Computed values

When the orthorhombic Cu₂GeTe₃ (101)/cubic Ge (111) interface is calculated with r2SCAN+rVV10 with HSE06 band edges (remark: this method failed a lab check: a barrier's change between two metals on one substrate), the ΦBn is 0.77 eV and the ΦBp is -0.10 eV.
We ran r2SCAN+rVV10 with HSE06 band edges on Sn (100) deposited on HfSiO₄ (101) and found that its ΦBn is 3.65 eV.
When the fcc Pt (110)/cubic AlAs (110) interface is calculated with r2SCAN+rVV10 with HSE06 band edges (remark: this method failed a lab check: a barrier's change between two metals on one substrate), the ΦBn is 0.81 eV and the ΦBp is 1.17 eV. Experimentally, Pt on AlAs has a Schottky barrier for electrons of 1 eV (300 K, n-type).
We ran r2SCAN on interstitial hydrogen impurity at the interface between Pd(001) and GaAs(001) (1.56×10¹⁴ cm⁻²) (remark: an idealized interface; this method failed its lab check on Si and Ge) and found that its electron Schottky barrier height is 0.55 eV and its φB,p is 0.41 eV.
When an a-Hf₂Pr₂O₇/GaN gate stack is calculated with r2SCAN with hybrid band edges (remark: a learned potential made the glass; this method failed a lab check: barrier for electrons; 4f levels left out), the electron barrier height is 1.602 eV.
When Rh3Se8 on β-Ga2O3(100) is calculated with r2SCAN with HSE06 band edges (remark: this method failed its lab check), the ΦBn is 1.01 eV and the ΦBp is 3.17 eV.
When the rhombohedral Ni₃S₂ (101̄1)/cubic ZnGa₂O₄ (100) interface is calculated with r2SCAN+rVV10 with HSE06 band edges (remark: this method failed a lab check: a barrier's change between two metals on one substrate), the ΦBn is 0.45 eV and the ΦBp is 3.97 eV.
When an a-Si₀.₆B₀.₄O₀.₇₂N₀.₇₂/4H-SiC gate stack is calculated with r2SCAN with hybrid band edges (remark: a learned potential made the glass; this method failed a lab check: barrier for electrons), the electron barrier height is 2.996 eV.